DFT results

Task: estimate the PBEsol result for lutetium sulfide (Fddd, No. 70) (on the lattice of Y2S3).
Answer: mean nearest-neighbour (NN) spacing 2.665 angstrom and ⟨dNN⟩ (Lu site, 6-fold coordination) 2.703 angstrom

Q: What does r2SCAN give for chalcopyrite zinc germanium phosphide (I-42d, No. 122) (+3.38% shear strain between [100] and [001])?
A: The mean nearest-neighbour (NN) spacing is 2.332 angstrom, the shortest Zn nearest-neighbour distance is 2.349 angstrom and the maximum distance from Zn to its first-shell neighbors is 2.372 angstrom.